DFT results

1. Aurivillius-phase Ta2Bi2SrO9 (Cmc21, orthorhombic), Al incorporated on the Ta sublattice, with the pure elements as reservoirs: hybrid DFT (HSE06) (remark: a hybrid suits this metal reservoir poorly; not checked against measurements) formation energy with Fermi level in mid gap 3.22 eV, most stable charge with Fermi level in mid gap -2 e, formation energy with Fermi level at valence band top (charge -2) 6.98 eV
2. amorphous indium zinc oxide with an atomic In:Zn ratio of 5:1, In atom (neighbours O at 2.09, 2.10, 2.14, 2.18 and 2.24 Å; nearest metal In at 3.17 Å; 2.1 Å from the defect) at an O vacancy (charge +2; the missing O was bonded to 4 In; nearest metals In at 2.1 Å, In at 2.4 Å, In at 2.6 Å, In at 3.1 Å and In at 3.1 Å): DFT (r2SCAN) (remark: such values missed their lab check, which had only other elements; a learned potential made the glass) quadrupole coupling C_Q of ¹¹⁵In 163 MHz, field-gradient asymmetry η 0.50